rhombohedral YOF (R-3m), Mg on Y's site; HSE06; shortest Mg–F separation, defect charge +2: 1.98 angstrom; displacement of Mg from the lattice site in charge state +2: 0.60 angstrom; shortest Mg–O separation, defect charge +1: 2.01 angstrom; displacement of Mg from the lattice site in charge state +1: 0.48 angstrom
alpha-aluminum fluoride, point defect Mgᵢ; DD-RSH-CAM (remark: the guest may have taken a host atom's site); shortest Mg–F separation, defect charge 0: 1.83 angstrom